First-principles data

1. MgHf₂O₅ (space group Cmcm), +2.25% [001] uniaxial strain: WC (remark: doubtful) hole conductivity effective mass (directional harmonic mean) 1.092 m_e
2. MgZn₂Se₃ (space group Imm2), +3% [001] uniaxial strain: GLLB-SC hole conductivity effective mass (directional harmonic mean) 0.393 m_e
3. LuTlTe₂ (space group I4/mcm): GGA-PBEsol (remark: doubtful) hole conductivity effective mass (directional harmonic mean) 0.418 m_e
4. SiO₂ (space group I4/mmm), +1.5% biaxial strain in (001), no Poisson relaxation: GGA-PBE (remark: doubtful) hole conductivity effective mass (directional harmonic mean) 1.714 m_e
5. wurtzite CdS (space group P6₃mc): AM05 hole conductivity effective mass (directional harmonic mean) 0.336 m_e; vs experiment: hole mass 0.8 m_e (wurtzite)
6. CoGa2O4 (space group Fd-3m), +2% uniaxial strain along [110]: GGA-PBE (remark: doubtful) hole conductivity effective mass (directional harmonic mean) 3.318 m_e
7. Sr₂BN₂Br (space group R3̄m), -3% biaxial strain parallel to (0001): GGA-PBE (remark: doubtful) hole conductivity effective mass (directional harmonic mean) 3.182 m_e
8. InGaAl₂P₄ (space group Pm), -1.5% [010] uniaxial strain: GGA-PBEsol hole conductivity effective mass (directional harmonic mean) 0.360 m_e, energy difference ΔE with respect to the unstrained lattice 1.832 meV per atom, σ_uniaxial (tensile > 0) -1.787 GPa
9. B1 CsF, under 4 GPa: DFT-LDA hole conductivity effective mass (directional harmonic mean) 1.463 m_e
10. ordered WS₁.₂₅Se₀.₇₅ (space group Cm): GFN1-xTB (tight binding) hole conductivity effective mass (directional harmonic mean) 1.276 m_e
11. ordered W₀.₇₅Mo₀.₂₅O₃ (space group I4mm): LAK (remark: doubtful) hole conductivity effective mass (directional harmonic mean) 1.621 m_e
12. CdSnO₂ (space group Imma): DFT-LDA hole conductivity effective mass (directional harmonic mean) 0.443 m_e
13. CuGaW₂O₈ (space group P2), +1.5% biaxial strain in (100), no Poisson relaxation: GGA-PBEsol (remark: doubtful) hole conductivity effective mass (directional harmonic mean) 3.215 m_e
14. PbFe₂TiO₆ (space group R3), using the BaFe₂TiO₆ cell parameters: GGA-PBEsol (remark: doubtful) hole conductivity effective mass (directional harmonic mean) 2.982 m_e
15. BaSrTi₂O₆ (space group R3m), +1% biaxial strain parallel to (0001): PBEsol+U hole conductivity effective mass (directional harmonic mean) 1.232 m_e
16. CdSnSTe (space group P3m1): GGA-PBEsol hole conductivity effective mass (directional harmonic mean) 0.356 m_e